First-principles data

PET-MAD-S 1.6+D3(BJ) (machine-learned potential) run on ordered Cs0.2Rb0.8F [C2/m] finished: volume per atom = 22.8 Å3/atom